Relaxed structures from a DFT study of interstitial Ni in MgZn3Se4 (P-43m)

They can include metastable forms and reference structures, such as a clean host or a free molecule. Learned potentials proposed many of the starting structures, and made any amorphous part.

A periodic cell (Mg6NiSe24Zn18), relaxed in r2SCAN with forces of up to 0.12 eV/Å left:
49
Lattice="-5.7376 -5.7376 5.7376 -5.7376 5.7376 5.7376 -5.7376 0 -11.4751" pbc="T T T"
Se -7.233 1.447 -7.225
Mg -5.733 0.011 -5.763
Zn -8.654 2.825 -5.771
Zn -8.631 -2.836 -5.714
Se -7.192 -1.447 -4.283
Se -10.031 1.452 -4.266
Se -10.154 -4.262 -4.243
Zn -8.591 0.009 -2.889
Zn -2.887 -0.023 -2.884
Zn -11.473 2.873 -2.862
Zn -11.538 -2.795 -2.796
Se -7.198 -4.273 -1.46
Se -9.963 -1.473 -1.473
Se -4.279 -1.494 -1.487
Se -12.954 1.37 -1.491
Se -7.206 1.49 -1.499
Se -9.997 4.269 -1.479
Zn -8.588 -2.885 0.012
Mg -11.392 0.002 -0.005
Mg -5.75 -0.011 -0.043
Zn -8.601 2.869 -0.01
Ni -13.985 0.588 0.519
Se -12.969 -1.471 1.372
Se -4.279 1.438 1.434
Se -10.015 -4.267 1.457
Se -7.189 -1.473 1.462
Se -9.973 1.473 1.474
Se -7.21 4.264 1.452
Zn -2.874 -0.025 2.833
Zn -11.494 2.846 2.839
Zn -5.755 2.826 2.829
Zn -5.734 -2.896 2.862
Zn -11.467 -2.849 2.853
Zn -14.353 0.032 2.88
Zn -8.589 -0.017 2.862
Se -7.211 -4.299 4.242
Se -4.304 4.226 4.233
Se -10.006 -1.467 4.259
Se -4.263 -1.485 4.256
Se -7.201 1.444 4.263
Zn -8.61 -2.911 5.706
Mg -11.475 -0.007 5.733
Mg -5.735 -0.025 5.729
Zn -8.612 2.838 5.718
Mg -5.745 5.701 5.711
Se -7.227 -1.494 7.169
Se -10.009 1.453 7.196
Se -7.214 4.23 7.192
Zn -8.636 -0.053 8.579

A periodic cell (Mg6NiSe24Zn18, charge +1, atomic moments summing to 1 μB), relaxed in r2SCAN:
49
Lattice="-5.7376 -5.7376 5.7376 -5.7376 5.7376 5.7376 -5.7376 0 -11.4751" pbc="T T T"
Se -10.009 -1.484 -7.201
Se -7.218 1.459 -7.201
Zn -8.603 -2.856 -5.742
Mg -5.741 -0.002 -5.735
Zn -8.6 2.858 -5.747
Se -10.037 -4.298 -4.264
Se -7.204 -1.484 -4.278
Se -9.988 1.463 -4.284
Zn -8.586 -0.008 -2.884
Zn -2.881 -0.006 -2.869
Zn -11.4 2.915 -2.936
Zn -11.543 -2.826 -2.811
Zn -5.648 2.82 -2.813
Se -7.192 -4.258 -1.473
Se -9.977 -1.49 -1.498
Se -4.273 -1.465 -1.47
Se -12.921 1.436 -1.479
Se -7.201 1.477 -1.49
Se -10.003 4.265 -1.464
Zn -8.587 -2.87 0
Ni -14.339 0.043 0.008
Mg -11.365 0 -0.001
Mg -5.738 0.008 -0.004
Mg -0.113 0.001 -0.006
Zn -8.588 2.866 -0.006
Se -9.999 -4.268 1.45
Se -7.201 -1.464 1.464
Se -1.499 -1.493 1.496
Se -12.917 -1.448 1.457
Se -9.973 1.488 1.478
Se -4.271 1.475 1.48
Se -7.216 4.286 1.459
Zn -5.816 2.821 2.81
Zn -5.748 -2.869 2.867
Zn -14.32 -0.004 2.922
Zn -8.589 -0.003 2.862
Zn -2.889 -0.007 2.88
Zn -11.463 2.869 2.863
Se -7.238 -4.25 4.251
Se -9.991 -1.448 4.274
Se -7.209 1.471 4.281
Zn -8.622 -2.873 5.736
Mg -11.476 0.003 5.734
Mg -5.734 -0.002 5.731
Zn -8.626 2.865 5.73
Se -7.208 -1.474 7.195
Se -10.02 1.478 7.203
Zn -8.627 -0.008 8.543
Se -10.031 -1.444 10.016

A periodic cell (Mg12NiSe48Zn36, charge +2, atomic moments summing to 1.8 μB), relaxed in r2SCAN:
97
Lattice="5.7376 11.4751 5.7376 5.7376 5.7376 -11.4751 -5.7376 11.4751 -5.7376" pbc="T T T"
Zn 2.862 17.19 -14.226
Se 1.452 15.714 -12.93
Se 4.25 24.412 -12.914
Mg -0.002 17.196 -11.457
Mg 5.733 17.205 -11.461
Zn 2.859 20.06 -11.461
Mg 5.733 22.929 -11.468
Zn 2.882 14.354 -11.448
Se 4.257 10.02 -10.038
Se 1.476 12.917 -10.003
Se -1.48 15.717 -9.983
Se 4.267 15.74 -9.993
Se 1.461 18.666 -10.003
Se 7.192 18.689 -10.012
Se 4.251 21.473 -10.015
Se 7.196 24.401 -9.993
Zn 0.117 14.429 -8.683
Zn 2.9 11.481 -8.588
Zn 8.584 11.486 -8.611
Zn 5.735 14.335 -8.601
Zn 2.87 17.214 -8.608
Zn 8.563 17.225 -8.602
Zn 0.006 20.073 -8.606
Zn 5.721 20.08 -8.615
Zn 2.859 22.945 -8.621
Zn 5.715 25.807 -8.613
Zn 5.626 8.709 -8.528
Se 4.275 7.179 -7.208
Se 1.506 9.971 -7.23
Se 7.217 9.991 -7.216
Se 4.282 12.942 -7.197
Se 1.481 15.743 -7.17
Se 7.194 15.743 -7.208
Se 4.265 18.677 -7.209
Se 9.977 18.704 -7.23
Se 1.468 21.48 -7.215
Se 7.197 21.484 -7.219
Se 4.267 24.411 -7.218
Se -1.503 12.891 -7.147
Zn 2.87 20.088 -5.772
Zn 8.577 20.087 -5.754
Mg 5.734 22.948 -5.756
Zn 2.873 25.81 -5.765
Zn 2.908 8.61 -5.729
Mg 0.154 11.467 -5.744
Mg 5.748 11.465 -5.735
Zn 2.91 14.346 -5.715
Zn 8.563 14.348 -5.73
Zn -2.849 14.494 -5.746
Mg 0.018 17.239 -5.716
Mg 5.732 17.213 -5.742
Mg 11.332 17.21 -5.746
Ni -2.856 11.493 -5.627
Se 1.501 7.184 -4.288
Se -1.456 10.007 -4.289
Se 4.283 10.002 -4.265
Se -4.279 12.943 -4.299
Se 7.196 12.939 -4.266
Se 9.975 15.726 -4.254
Se 4.279 15.755 -4.257
Se 7.207 18.679 -4.278
Se 4.286 21.464 -4.288
Se 1.504 12.958 -4.245
Se -1.446 15.766 -4.242
Se 1.491 18.711 -4.239
Zn -0.154 19.972 -2.979
Zn 2.874 22.942 -3.001
Zn 2.918 11.491 -2.864
Zn 0.019 14.34 -2.86
Zn 5.738 14.34 -2.868
Zn 2.865 17.19 -2.856
Zn 8.579 17.21 -2.868
Zn 5.752 20.064 -2.886
Zn 2.896 5.755 -2.847
Zn 0.146 8.498 -2.767
Se 1.454 4.288 -1.484
Se -1.481 7.221 -1.482
Se 4.28 7.212 -1.453
Se 1.492 10.031 -1.463
Se -1.464 12.942 -1.465
Se 4.281 12.953 -1.456
Se 1.467 15.738 -1.463
Se 7.208 15.739 -1.465
Se 4.294 18.659 -1.479
Se 1.537 21.547 -1.394
Mg -0.001 5.762 -0.006
Zn 2.871 8.604 -0.002
Mg 5.748 11.473 -0.013
Zn 2.864 14.333 -0.001
Mg 5.739 17.188 0.007
Zn 2.868 19.94 -0.01
Se 1.469 7.213 1.463
Se 4.252 10.04 1.467
Se 7.202 12.957 1.455
Se 4.265 15.735 1.467
Zn 5.728 14.343 2.859
Zn 2.872 17.189 2.864

A periodic cell (Mg12NiSe48Zn36), relaxed in r2SCAN:
97
Lattice="5.7376 11.4751 5.7376 5.7376 5.7376 -11.4751 -5.7376 11.4751 -5.7376" pbc="T T T"
Se 1.369 18.711 -15.72
Zn -0.012 14.358 -14.34
Se 4.258 12.942 -12.93
Se 1.463 15.766 -12.948
Se 4.259 24.454 -12.91
Se 4.25 18.708 -12.837
Zn 2.863 8.62 -11.457
Mg -0.013 11.482 -11.467
Mg 5.727 11.477 -11.453
Zn 2.858 14.359 -11.481
Mg -0.009 17.233 -11.476
Mg 5.718 22.955 -11.467
Zn 2.832 20.128 -11.412
Se 4.238 10.038 -9.985
Se 1.462 12.958 -10.016
Se 7.178 12.969 -9.991
Se -1.48 15.764 -10.006
Se 4.252 15.762 -10.005
Se 1.44 18.693 -9.982
Se 7.191 18.693 -9.994
Se 4.255 21.514 -9.971
Se 7.188 24.422 -9.997
Zn 2.858 5.764 -8.586
Zn -0.002 8.638 -8.573
Zn 5.687 8.658 -8.56
Zn 2.832 11.493 -8.583
Zn 8.572 11.533 -8.56
Zn -0.003 14.359 -8.633
Zn 5.717 14.367 -8.6
Zn 2.856 17.227 -8.603
Zn 8.588 17.222 -8.59
Zn 5.722 20.092 -8.595
Zn 2.852 22.973 -8.575
Zn 8.587 22.952 -8.593
Se 4.242 7.233 -7.175
Se 1.434 10.047 -7.165
Se 7.185 10.041 -7.172
Se -1.464 12.947 -7.246
Se 4.261 12.959 -7.203
Se 1.466 15.741 -7.209
Se 7.19 15.76 -7.192
Se 4.257 18.686 -7.196
Se 9.995 18.69 -7.188
Se 1.452 21.488 -7.19
Se 7.195 21.484 -7.194
Se 4.261 24.44 -7.189
Zn -2.85 14.334 -5.775
Mg 0.017 17.223 -5.76
Zn 2.852 2.879 -5.723
Mg -0.014 5.746 -5.723
Zn 2.836 8.632 -5.72
Mg -0.047 11.533 -5.68
Mg 5.71 11.508 -5.702
Zn 2.891 14.375 -5.733
Zn 8.592 14.37 -5.713
Mg 5.737 17.238 -5.719
Zn 2.855 20.084 -5.729
Se 1.463 7.205 -4.256
Se -1.472 9.969 -4.271
Se 1.512 12.959 -4.266
Se 4.27 15.769 -4.251
Se 9.994 15.771 -4.251
Se 1.449 18.69 -4.264
Se 4.26 21.482 -4.265
Se 4.257 10.014 -4.249
Se 7.195 12.967 -4.243
Se -1.49 15.848 -4.244
Se 7.197 18.706 -4.248
Ni -2.292 13.78 -3.434
Zn -0.013 2.879 -2.854
Zn 2.857 5.736 -2.856
Zn -0.007 8.587 -2.861
Zn -2.853 11.44 -2.879
Zn 0.043 14.339 -2.875
Zn 2.852 17.222 -2.865
Zn -0.018 20.093 -2.862
Zn 2.859 22.953 -2.881
Zn 5.712 8.612 -2.847
Zn 2.882 11.488 -2.845
Zn 5.729 14.368 -2.84
Se 1.463 10.008 -1.476
Se 1.453 15.753 -1.462
Se 7.2 15.764 -1.451
Se 4.263 18.681 -1.468
Se 1.472 21.483 -1.468
Se 1.463 4.269 -1.447
Se 4.249 7.212 -1.449
Se 4.265 12.963 -1.444
Zn 2.848 8.615 0.014
Mg 0.02 11.456 0.014
Mg 5.725 11.48 0.017
Zn 2.852 14.358 0.014
Zn 2.858 20.063 -0.002
Se 4.249 10.016 1.482
Se 7.189 12.957 1.478
Se 4.254 15.753 1.484
Mg 5.73 11.458 5.723

A periodic cell (Mg12NiSe48Zn36, charge +1, atomic moments summing to 0.9 μB), relaxed in r2SCAN:
97
Lattice="5.7376 11.4751 5.7376 5.7376 5.7376 -11.4751 -5.7376 11.4751 -5.7376" pbc="T T T"
Se 1.376 18.695 -15.728
Zn 2.868 17.058 -14.31
Se 4.259 12.943 -12.936
Se 1.432 15.726 -12.912
Se 4.248 18.699 -12.871
Se 4.266 24.445 -12.917
Mg 5.719 11.487 -11.453
Zn 2.868 14.332 -11.459
Mg -0.024 17.229 -11.455
Mg 5.722 22.961 -11.455
Zn 2.816 20.134 -11.384
Se 4.238 10.027 -10.001
Se 1.458 12.942 -10.011
Se 7.182 12.971 -10.001
Se -1.485 15.747 -10
Se 4.258 15.764 -10.013
Se 1.444 18.682 -9.98
Se 7.201 18.697 -9.994
Se 4.262 21.501 -9.977
Se 7.201 24.421 -9.995
Zn -0.011 8.608 -8.598
Zn 5.638 8.653 -8.553
Zn 2.841 11.486 -8.59
Zn 0.006 14.354 -8.634
Zn 5.722 14.368 -8.597
Zn 2.869 17.226 -8.595
Zn 8.593 17.212 -8.596
Zn 5.725 20.081 -8.587
Zn 8.591 22.942 -8.594
Zn 2.846 22.962 -8.583
Zn 5.715 25.804 -8.606
Zn 8.549 11.563 -8.544
Se 4.236 7.209 -7.179
Se 1.447 10.018 -7.192
Se 7.185 10.02 -7.188
Se -1.454 12.935 -7.234
Se 4.268 12.946 -7.208
Se 1.476 15.73 -7.214
Se 7.198 15.753 -7.196
Se 4.259 18.684 -7.192
Se 9.995 18.691 -7.199
Se 1.454 21.48 -7.194
Se 7.196 21.479 -7.197
Se 4.257 24.424 -7.193
Zn -2.832 14.384 -5.874
Mg 0.054 17.232 -5.78
Zn 2.837 8.621 -5.721
Mg -0.013 11.487 -5.72
Mg 5.715 11.498 -5.707
Zn 2.901 14.36 -5.742
Zn 8.594 14.364 -5.717
Mg 5.731 17.219 -5.726
Zn 2.858 20.083 -5.731
Zn 8.587 20.08 -5.73
Mg 5.723 22.946 -5.735
Se 1.459 7.199 -4.264
Se -1.462 9.975 -4.274
Se 4.258 10.006 -4.259
Se 1.498 12.938 -4.28
Se 7.202 12.955 -4.257
Se 4.265 15.752 -4.255
Se 1.456 18.682 -4.261
Se 7.194 18.688 -4.261
Se 4.261 21.478 -4.264
Se -1.482 15.82 -4.233
Se 10.002 15.763 -4.249
Ni -2.411 13.813 -3.387
Zn 2.864 5.745 -2.872
Zn 0.004 8.578 -2.857
Zn 5.727 14.343 -2.858
Zn 0.124 14.353 -2.878
Zn 2.871 17.225 -2.869
Zn 8.578 17.22 -2.858
Zn -0.014 20.088 -2.874
Zn 2.857 22.942 -2.886
Zn 5.716 8.612 -2.847
Zn 2.883 11.471 -2.847
Se 1.439 4.284 -1.472
Se 1.47 9.996 -1.474
Se 4.263 12.949 -1.456
Se 7.196 15.743 -1.464
Se 4.266 18.678 -1.462
Se 1.474 21.473 -1.475
Se 4.257 7.196 -1.448
Se 1.471 15.762 -1.445
Zn 2.869 8.614 0.013
Mg 0.062 11.44 0.035
Mg 5.73 11.477 0.009
Zn 2.877 14.346 0.014
Zn 8.589 14.344 0.004
Mg 5.731 17.207 0.003
Zn 2.856 20.058 -0.007
Se 4.258 10.015 1.478
Se 7.197 12.947 1.476
Se 4.261 15.754 1.479
Zn 5.72 14.337 2.858
Mg 5.693 11.422 5.678

A periodic cell (Mg6NiSe24Zn18, charge +2, atomic moments summing to 1.8 μB), relaxed in r2SCAN with forces of up to 0.12 eV/Å left:
49
Lattice="-5.7376 -5.7376 5.7376 -5.7376 5.7376 5.7376 -5.7376 0 -11.4751" pbc="T T T"
Se -10.004 -1.498 -7.183
Se -7.222 1.433 -7.099
Zn -8.714 2.963 -5.9
Mg -5.647 -0.102 -5.791
Mg -11.502 -5.706 -5.707
Zn -8.615 -2.876 -5.732
Mg -11.444 -0.041 -5.72
Se -9.985 -4.277 -4.234
Se -12.901 -1.479 -4.208
Se -7.197 -1.412 -4.231
Se -9.91 1.463 -4.222
Se -4.341 1.451 -4.23
Se -12.917 4.266 -4.223
Ni -7.34 1.608 -4.07
Zn -14.311 0.027 -2.875
Zn -11.487 -2.919 -2.84
Zn -2.874 -0.046 -2.815
Zn -11.485 2.871 -2.819
Zn -8.703 -0.203 -2.721
Se -7.206 -4.273 -1.452
Se -7.187 1.462 -1.513
Se -9.951 4.214 -1.483
Se -10.071 -1.558 -1.364
Se -4.247 -1.499 -1.432
Se -12.92 1.455 -1.42
Mg -5.688 -0.04 0.029
Zn -8.614 2.862 0.043
Zn -8.576 -2.887 0.051
Mg -11.473 -0.008 0.056
Se -12.944 -1.574 1.522
Se -7.209 -1.464 1.489
Se -9.996 1.452 1.503
Se -4.254 1.468 1.495
Se -7.222 4.262 1.475
Zn -5.738 -2.879 2.881
Zn -14.348 0.002 2.91
Zn -8.538 0.037 2.908
Zn -2.903 -0.049 2.889
Zn -11.438 2.859 2.923
Zn -5.749 2.859 2.864
Zn -11.254 -2.76 3.032
Se -7.222 -4.266 4.266
Se -7.151 1.483 4.325
Se -9.909 -1.388 4.384
Zn -8.548 -2.891 5.798
Mg -11.479 0.032 5.8
Zn -8.576 2.858 5.78
Se -9.986 1.485 7.238
Se -10.059 -1.393 9.961

A periodic cell (Mg6NiSe24Zn18, charge +2, atomic moments summing to 1.8 μB), relaxed in r2SCAN with forces of up to 0.10 eV/Å left:
49
Lattice="-5.7376 -5.7376 5.7376 -5.7376 5.7376 5.7376 -5.7376 0 -11.4751" pbc="T T T"
Zn -8.498 -0.146 -8.689
Se -10.015 -1.38 -7.172
Se -7.285 1.451 -7.177
Se -10.018 4.157 -7.187
Zn -8.581 -2.872 -5.682
Mg -5.743 -0.045 -5.705
Mg -11.47 5.733 -5.733
Zn -8.471 2.974 -5.575
Mg -11.583 -0.162 -5.549
Se -10.022 -4.275 -4.259
Se -9.993 1.446 -4.344
Se -12.884 4.202 -4.303
Se -13.03 -1.569 -4.156
Se -7.184 -1.503 -4.235
Zn -11.454 -2.883 -2.835
Zn -8.564 -0.058 -2.85
Zn -14.345 -0.006 -2.837
Zn -2.914 0.033 -2.843
Zn -11.476 2.834 -2.842
Zn -5.71 2.85 -2.819
Se -10.021 -1.466 -1.455
Se -7.214 1.459 -1.456
Se -10.023 4.249 -1.48
Se -7.213 -4.261 -1.448
Se -4.238 -1.482 -1.43
Se -12.959 1.458 -1.443
Zn -8.623 -2.887 0.007
Mg -11.432 0.037 0.032
Mg -5.77 -0.046 0.012
Zn -8.645 2.835 -0.006
Se -7.289 4.336 1.418
Se -10.037 -4.265 1.47
Se -7.217 -1.501 1.474
Se -9.961 1.46 1.54
Se -12.875 -1.405 1.558
Se -4.298 1.44 1.572
Zn -5.917 2.973 2.754
Zn -5.771 -2.858 2.874
Zn -8.581 -0.072 2.879
Zn -14.355 0.02 2.912
Zn -11.453 2.85 2.915
Se -7.207 -4.272 4.298
Se -9.991 -1.474 4.324
Se -7.076 1.427 4.309
Ni -4.299 1.493 4.251
Mg -11.466 0.033 5.746
Zn -8.615 -2.889 5.755
Zn -8.606 2.842 5.76
Se -9.998 1.468 7.261

A periodic cell (Mg6NiSe24Zn18, charge +2, atomic moments summing to 1.8 μB), relaxed in r2SCAN with forces of up to 0.20 eV/Å left:
49
Lattice="-5.7376 -5.7376 5.7376 -5.7376 5.7376 5.7376 -5.7376 0 -11.4751" pbc="T T T"
Mg -5.747 -0.007 -11.409
Zn -8.599 -0.068 -8.547
Se -9.995 -1.523 -7.183
Se -7.214 1.446 -7.201
Zn -8.607 -2.908 -5.695
Mg -11.425 -0.067 -5.715
Mg -5.78 -0.007 -5.698
Zn -8.549 2.819 -5.682
Se -10.007 1.452 -4.253
Se -10.007 -4.279 -4.232
Se -12.941 -1.482 -4.249
Se -7.206 -1.504 -4.226
Se -4.274 1.43 -4.234
Zn -8.647 -0.061 -2.864
Zn -11.509 2.815 -2.869
Zn -5.768 2.797 -2.854
Zn -11.479 -2.891 -2.845
Zn -5.79 -2.869 -2.783
Zn -14.286 0.001 -2.83
Zn -2.925 0 -2.785
Se -10.086 4.314 -1.519
Se -7.21 -4.318 -1.41
Se -9.998 -1.512 -1.442
Se -4.268 -1.521 -1.441
Se -15.655 -1.421 -1.355
Se -7.242 1.417 -1.4
Se -12.913 1.451 -1.407
Zn -8.729 2.92 -0.195
Zn -8.633 -2.909 0.023
Mg -11.459 -0.07 0.005
Mg -5.709 -0.07 0.003
Se -12.916 -1.49 1.523
Se -7.21 -1.48 1.51
Se -4.294 1.426 1.513
Se -9.958 1.457 1.545
Se -7.252 4.172 1.543
Ni -7.551 1.76 1.837
Zn -5.706 -2.916 2.908
Zn -14.334 -0.002 2.865
Zn -8.693 -0.27 3.007
Zn -5.486 2.954 2.978
Se -7.219 1.461 4.243
Se -7.196 -4.307 4.287
Se -10.073 -1.608 4.379
Zn -8.552 -2.932 5.794
Mg -11.47 -0.037 5.777
Zn -8.642 2.854 5.794
Se -10.004 1.412 7.241
Se -7.225 4.232 7.221

A periodic cell (Mg6NiSe24Zn18, charge +2, net moment 2 μB), relaxed in HSE06:
49
Lattice="-5.7376 -5.7376 5.7376 -5.7376 5.7376 5.7376 -5.7376 0 -11.4751" pbc="T T T"
Se -7.202 1.424 -7.215
Zn -8.602 -2.757 -5.752
Mg -5.739 -0.005 -5.728
Zn -8.604 2.747 -5.744
Se -10.039 -4.297 -4.275
Se -7.179 -1.477 -4.271
Se -10.005 1.421 -4.269
Zn -11.362 2.943 -2.965
Zn -8.561 -0.014 -2.879
Zn -2.896 -0.004 -2.867
Zn -11.576 -2.79 -2.783
Zn -5.589 2.761 -2.77
Se -7.18 -4.256 -1.465
Se -9.961 -1.5 -1.507
Se -4.284 -1.45 -1.461
Se -12.933 1.421 -1.457
Se -7.2 1.487 -1.485
Se -15.7 -1.403 -1.402
Se -10.013 4.255 -1.436
Zn -8.569 -2.866 0.008
Mg -11.299 -0.007 -0.005
Mg -5.737 0.017 -0.002
Mg -0.178 -0.017 -0.004
Ni -14.35 0.091 0.025
Zn -8.574 2.869 0.014
Se -9.997 -4.274 1.428
Se -12.97 -1.412 1.4
Se -7.19 -1.451 1.454
Se -1.513 -1.508 1.507
Se -9.964 1.486 1.483
Se -4.266 1.484 1.476
Se -7.204 4.306 1.465
Zn -5.875 2.76 2.758
Zn -5.766 -2.869 2.857
Zn -8.574 -0.002 2.86
Zn -2.907 -0.012 2.876
Zn -11.446 2.867 2.872
Zn -14.319 -0.017 2.999
Se -7.245 -4.254 4.248
Se -4.299 -1.472 4.263
Se -10.004 -1.43 4.266
Se -7.21 1.471 4.302
Zn -8.633 -2.867 5.715
Mg -11.476 0.005 5.732
Mg -5.739 -0.006 5.723
Zn -8.645 2.872 5.722
Se -7.2 -1.481 7.169
Se -10.038 1.482 7.191
Zn -8.628 -0.008 8.463

A periodic cell (Mg6NiSe24Zn18, charge +1, net moment 1 μB), relaxed in HSE06 with forces of up to 0.16 eV/Å left:
49
Lattice="-5.7376 -5.7376 5.7376 -5.7376 5.7376 5.7376 -5.7376 0 -11.4751" pbc="T T T"
Se -7.213 1.439 -7.195
Zn -8.598 -2.826 -5.9
Mg -5.679 0.024 -5.783
Zn -8.613 2.845 -5.746
Se -10.089 -4.288 -4.278
Se -7.195 -1.404 -4.274
Se -10.016 1.459 -4.282
Ni -8.132 -3.411 -3.405
Zn -2.837 -0.003 -2.873
Zn -5.727 2.846 -2.864
Zn -11.487 2.852 -2.909
Zn -11.546 -2.841 -2.834
Zn -8.645 0.05 -2.828
Se -15.721 -1.489 -1.489
Se -10.027 -1.463 -1.455
Se -4.24 -1.447 -1.451
Se -12.934 1.447 -1.496
Se -7.19 1.462 -1.46
Se -7.194 -4.281 -1.401
Se -10.025 4.208 -1.447
Mg -11.49 0.019 0.017
Mg -5.733 -0.003 -0.001
Zn -8.565 2.856 0.015
Zn -8.64 -2.838 0.059
Se -4.27 1.462 1.448
Se -10.005 -4.291 1.477
Se -12.925 -1.502 1.45
Se -7.189 -1.463 1.463
Se -9.979 1.448 1.46
Se -7.183 4.277 1.456
Zn -5.743 -2.887 2.847
Zn -2.87 0.006 2.838
Zn -14.331 -0.168 2.908
Zn -8.573 -0.01 2.878
Zn -11.338 2.877 2.871
Zn -5.727 2.854 2.852
Se -9.984 -1.489 4.247
Se -4.301 -1.44 4.231
Se -7.191 -4.272 4.266
Se -7.188 1.468 4.263
Zn -8.6 -2.887 5.732
Mg -5.746 0.001 5.735
Zn -8.582 2.858 5.73
Mg -5.76 5.667 5.657
Mg -11.394 -0.056 5.751
Se -7.209 -1.466 7.187
Se -10 1.474 7.188
Se -7.198 4.277 7.195
Zn -8.616 -0.01 8.576

A periodic cell (Mg6NiSe24Zn18), relaxed in HSE06:
49
Lattice="-5.7376 -5.7376 5.7376 -5.7376 5.7376 5.7376 -5.7376 0 -11.4751" pbc="T T T"
Se -7.204 1.448 -7.21
Zn -8.596 -2.882 -5.802
Mg -5.707 -0.005 -5.77
Mg -11.466 -0.018 -5.737
Zn -8.601 2.836 -5.747
Se -10.083 -4.265 -4.266
Se -7.208 -1.394 -4.271
Se -10.014 1.458 -4.28
Ni -7.996 -3.472 -3.478
Zn -2.857 -0.011 -2.881
Zn -5.732 2.837 -2.874
Zn -11.471 2.871 -2.899
Zn -11.496 -2.837 -2.838
Zn -8.638 0.007 -2.836
Se -15.724 -1.482 -1.478
Se -4.259 -1.47 -1.473
Se -12.938 1.46 -1.518
Se -7.195 1.457 -1.459
Se -9.999 4.25 -1.476
Se -7.213 -4.269 -1.396
Se -10.055 -1.426 -1.422
Zn -8.64 -2.839 0.019
Mg -5.736 -0.018 -0.007
Zn -8.577 2.87 -0.004
Mg -11.532 0.064 0.058
Se -10.007 -4.288 1.464
Se -12.933 -1.512 1.457
Se -7.193 -1.473 1.47
Se -9.958 1.461 1.466
Se -4.271 1.453 1.454
Se -7.181 4.271 1.462
Zn -5.735 -2.884 2.862
Zn -14.331 -0.061 2.85
Zn -8.573 -0.011 2.873
Zn -2.865 -0.01 2.854
Zn -11.415 2.854 2.857
Zn -5.728 2.857 2.863
Se -9.996 -1.486 4.249
Se -7.197 -4.285 4.263
Se -4.269 -1.473 4.256
Se -7.185 1.461 4.278
Zn -8.603 -2.889 5.728
Mg -11.444 -0.03 5.719
Zn -8.601 2.861 5.73
Mg -5.726 5.709 5.704
Se -7.211 -1.475 7.187
Se -10.011 1.46 7.188
Se -7.201 4.272 7.184
Zn -8.608 -0.011 8.575

A periodic cell (Mg6NiSe24Zn18, charge +4), relaxed in HSE06:
49
Lattice="-5.7376 -5.7376 5.7376 -5.7376 5.7376 5.7376 -5.7376 0 -11.4751" pbc="T T T"
Se -7.187 1.413 -7.22
Zn -8.638 -2.675 -5.702
Mg -5.75 0.006 -5.691
Zn -8.585 2.615 -5.727
Se -10.144 -4.193 -4.156
Se -7.175 -1.476 -4.243
Se -10.001 1.4 -4.227
Zn -11.153 3.178 -3.155
Zn -2.887 -0.003 -2.856
Zn -5.69 -2.845 -2.846
Zn -8.522 -0.018 -2.838
Zn -11.64 -2.671 -2.673
Zn -5.367 2.575 -2.572
Se -7.162 -4.214 -1.452
Se -9.929 -1.481 -1.475
Se -4.278 -1.423 -1.46
Se -7.199 1.517 -1.474
Se -9.995 4.286 -1.408
Se -15.454 -1.193 -1.182
Se -13.147 1.234 -1.249
Zn -8.535 -2.835 0.039
Mg -11.184 0.04 0.022
Mg -5.73 0.017 0.015
Mg -0.256 0.023 0.043
Zn -8.55 2.897 0.034
Ni -14.53 0.281 0.259
Se -13.151 -1.226 1.226
Se -9.958 -4.273 1.416
Se -1.545 -1.527 1.542
Se -7.184 -1.43 1.485
Se -9.927 1.538 1.523
Se -4.239 1.5 1.488
Se -7.192 4.339 1.469
Zn -6.064 2.574 2.575
Zn -5.785 -2.853 2.878
Zn -8.564 0.005 2.872
Zn -2.929 -0.003 2.906
Zn -14.323 0.055 3.084
Se -7.255 -4.236 4.251
Se -4.307 -1.47 4.273
Se -9.983 -1.403 4.286
Se -7.221 1.484 4.332
Zn -8.617 -2.843 5.724
Mg -11.471 0.029 5.731
Mg -5.741 0.005 5.721
Zn -8.673 2.888 5.702
Se -7.195 -1.466 7.174
Se -10.058 1.528 7.194
Zn -8.631 0.031 8.341

A periodic cell (Mg6NiSe24Zn18, charge +4), relaxed in HSE06 with forces of up to 0.12 eV/Å left:
49
Lattice="-5.7376 -5.7376 5.7376 -5.7376 5.7376 5.7376 -5.7376 0 -11.4751" pbc="T T T"
Se -7.187 1.419 -7.219
Zn -8.661 -2.667 -5.682
Mg -5.747 0.004 -5.701
Zn -8.581 2.621 -5.721
Se -7.171 -1.474 -4.245
Se -10.001 1.396 -4.231
Se -10.157 -4.169 -4.139
Zn -11.158 3.168 -3.154
Zn -2.884 -0.009 -2.861
Zn -8.523 -0.021 -2.836
Zn -11.641 -2.658 -2.663
Zn -5.373 2.58 -2.583
Se -7.158 -4.213 -1.452
Se -9.936 -1.466 -1.459
Se -4.274 -1.43 -1.463
Se -7.193 1.509 -1.474
Se -9.995 4.278 -1.411
Se -13.12 1.289 -1.295
Se -15.485 -1.229 -1.22
Zn -8.539 -2.835 0.038
Mg -11.224 0.039 0.032
Mg -5.729 0.005 0.016
Zn -8.549 2.889 0.029
Mg -0.238 0.053 0.06
Ni -14.53 0.294 0.275
Se -13.12 -1.28 1.286
Se -9.958 -4.279 1.415
Se -1.536 -1.528 1.529
Se -7.186 -1.436 1.487
Se -9.931 1.53 1.517
Se -4.238 1.497 1.486
Se -7.193 4.33 1.465
Zn -6.053 2.581 2.586
Zn -5.783 -2.857 2.878
Zn -8.568 0.003 2.871
Zn -2.916 -0.003 2.897
Zn -11.424 2.889 2.887
Zn -14.352 0.08 3.085
Se -7.256 -4.239 4.246
Se -4.303 -1.465 4.26
Se -9.98 -1.41 4.287
Se -7.219 1.475 4.327
Zn -8.612 -2.843 5.727
Mg -11.471 0.023 5.729
Mg -5.737 0 5.719
Zn -8.665 2.884 5.695
Se -7.198 -1.458 7.18
Se -10.059 1.528 7.187
Zn -8.626 0.044 8.35
